First-principles data

Compound & Case & Method & Remark & Result \\
\hline
reaction WBr6(g) + e⁻ → WBr5⁻(g) + Br(g) & - & r²SCAN-D4//ωB97X-D3(BJ) & not checked against measurements & thermochemical threshold energy at 0 K -1.53 eV \\
Al2O3/GaN(0001) interface & N atom (bonded to 3 Ga at 1.91 to 2.00 Å and 1 Al at 1.92 Å; 2.4 Å from the defect's centre; 0.7 Å into the GaN from the interface at the N face (000-1) of GaN) at interstitial H (charge -1; 2.2 Å into the GaN from the interface at the N face (000-1) of GaN) in a stack & HSE06 ΔSCF & atoms' shifts narrowly missed their lab check; one small model of the interface; the glass has partly ordered & core-level N 1s binding-energy shift (relative to the same atom without the defect) -0.85 eV \\
H interstitial in amorphous InGaZnO4 & mean value over the sites & DD-PBE0 + transition-state theory with r²SCAN prefactors & a learned potential made the glass; not checked against measurements & log10 of the lowest-barrier hop's rate per second (charge +1, the proton moves to another O, at 100 °C) 4.7; log10 of the lowest-barrier hop's rate per second (charge +1, the proton moves to another O, at 250 °C) 7.1; log10 of the lowest-barrier hop's rate per second (charge +1, the proton moves to another O, at 400 °C) 8.4 \\
SiGe (F-43m) with C on 0.926% of the Si sites (2.2×10²⁰ cm⁻³) & ordered alloy, periodic array of neutral dopants, at the undoped r2SCAN lattice, no spin-orbit coupling & TASK on r²SCAN geometries & not checked against measurements & number of free carriers per dopant in the host's bands 0.00 \\
pair of neutral Li and As atoms in vacuum & lowest-energy state found, zero impact parameter, as a function of c.m. collision energy & scalar-relativistic CCSD(T) & not checked against measurements & distance of closest approach (at 1 eV) 1.698 Å; distance of closest approach (at 3 eV) 1.531 Å; distance of closest approach (at 10 eV) 1.207 Å; distance of closest approach (at 30 eV) 0.915 Å; distance of closest approach (at 100 eV) 0.659 Å; distance of closest approach (at 300 eV) 0.4582 Å \\
the reaction CO2* → CO* + O* on Si-terminated tetragonal MoSi2(112) precovered with 7.3 O per nm² & 1.24 nm² cell & harmonic transition-state theory on r²SCAN+rVV10//rev-vdW-DF2 & the same calculation in rev-vdW-DF2 missed its lab check on clean surfaces' barriers; the surface itself rearranges; the layer rearranges into a lower form than its reference; the layer has a lower arrangement that the search missed; counts from the reactant's rearranged layer; the top may be too high, as its layer is in a higher form than the reactant's; may include a further rebuilding of the surface; only an estimate, as no saddle converged & log10 of the forward rate constant in s⁻¹ (200 °C) 1.4; log10 of the forward rate constant in s⁻¹ (300 °C) 3.4; log10 of the forward rate constant in s⁻¹ (400 °C) 4.8; log10 of the backward rate constant in s⁻¹ (300 °C, per site at unit coverages) -6.1 \\
CH2CH2CH2CH2CH2 ring adsorbed on Cu(111) & - & detailed balance with unit sticking on optB88-vdW//rev-vdW-DF2 & the same calculation in rev-vdW-DF2 missed its lab check on binding energies & log10 of the desorption rate constant in s⁻¹ (200 °C) 10.0; log10 of the desorption rate constant in s⁻¹ (300 °C) 10.9; log10 of the desorption rate constant in s⁻¹ (400 °C) 11.5 \\
polar o-Hf0.5Zr0.5O2 with 6.25% of the cations replaced by Gd and 1.56% of the O sites left vacant as compensation & (111)-oriented film at -1% epitaxial strain, biaxial, one Hf15Zr15Gd2O63 special quasirandom structure, uniform switching through the t-phase & GGA-PBEsol & not checked against measurements; the tetragonal structure is distorted & switching barrier 49.5 meV per formula unit; energy of the reversed state relative to the start, with the dopants left in place 22.5 meV per formula unit; spontaneous polarization (half the charge switched along c) 50.9 μC/cm² \\
Hf(NMe2)4 adsorbed on diamond(100)-(2×1), with one H on each dimer atom & coverage 0.99 × 10¹⁴ cm⁻², molecular state & r²SCAN+rVV10 & - & deformation energy of the surface 0.00 eV; deformation energy of the adsorbate 0.06 eV; interaction energy of the deformed adsorbate and surface -0.72 eV; nonlocal dispersion term of the adsorption energy -0.66 eV \\
sapphire (aluminum oxide) & Cu-for-Al substitution (CuAl), charge -1, spin 1/2, about C1 symmetry, nucleus: O with 3 Al at 1.83 to 1.94 Å and 1 Cu at 1.92 Å, 1.92 Å from the atom with the most spin, mean of 2 alike & HSE & - & principal ¹⁷O hyperfine value (smallest in size) -29.7 MHz; principal ¹⁷O hyperfine value (middle in size) -29.8 MHz; principal ¹⁷O hyperfine value (largest in size) -67.8 MHz; core-polarization part of the isotropic ¹⁷O hyperfine coupling 9.39 MHz \\
(0001)-oriented β-Si3N4 with surface concentrations of 6.0 × 10¹⁴ NH2/cm² and 6.0 × 10¹⁴ NH/cm² & Al atom (in AlClH2N; bonded to N and Cl, and to 3 N of the surface) of the adsorbed product of the step N-AlMeCl* + NH3 → N-AlCl(NH2)* + CH4 (earlier: AlMe2Cl monomer binds at N-H and loses Me as CH4), coverage 0.67 × 10¹⁴ cm⁻² & HSE06 ΔSCF on r²SCAN+rVV10 geometries & its lab check passed, but had no case like this; its calibration, in a metal, may not carry over; the product may have lower forms & core-level Al 2p3/2 binding energy (from the vacuum level of the adsorbate-free surface, calibrated to one measured line) 77.54 eV \\
silicon-I & Nb in an interstitial position (Nb_i), spin state with total moment 1 μB for defect charge 0 and 0 μB for defect charge -1 & HISS & such values missed their lab check & vertical emission energy if radiative (electron capture at charge 0) 0.09 eV; vertical photoionization energy (electron release from charge -1) 0.26 eV; vertical emission energy if radiative (hole capture at charge -1) 1.16 eV; vertical photoionization energy (hole release from charge 0) 1.33 eV \\
gas-phase reaction Hf(OEt)4 → Hf(OEt)3 + OEt & - & ωB97M-V//PBE0-D3(BJ) & not checked against measurements & bond dissociation enthalpy at 298 K 484.5 kJ/mol; Gibbs energy of reaction at 298 K and 1 bar 429 kJ/mol; Gibbs energy of reaction at 500 K and 1 bar 388 kJ/mol; Gibbs energy of reaction at 700 K and 1 bar 347 kJ/mol \\
fluorine interstitial defect in amorphous In-Ga-Zn oxide of metal composition In:Ga:Zn = 1:3:2 & fluoride site in the -1 state, cation–F distances 2.07 Å (Zn), 2.09 Å (Ga), 2.24 Å (Zn), EF at the CB edge, vs. ½F2 & HSE & a learned potential made the glass; not checked against measurements; one site in one model & formation energy (charge -1) -3.53 eV \\
[As(C2H4NO2)(OH)2] in aqueous solution & seesaw, singlet, ligand bound by 1 amine N and 1 carboxyl O; ligand, in any protonation state: glycinate & ωB97M-V/SMD//B3LYP-D4 with 12 explicit outer waters & - & total intrinsic atomic orbital charge on the outer waters -0.02 e \\
MoO2(NH3)* → MoO2* + NH3* on the Mo/N-terminated β-Mo2N(001) surface & - & harmonic transition-state theory on optB88-vdW//rev-vdW-DF2 & the same calculation in rev-vdW-DF2 missed its lab check on barriers; the program warned about an electronic state & log10 of the backward rate constant in s⁻¹ (300 °C, per site at unit coverages) 6.4 \\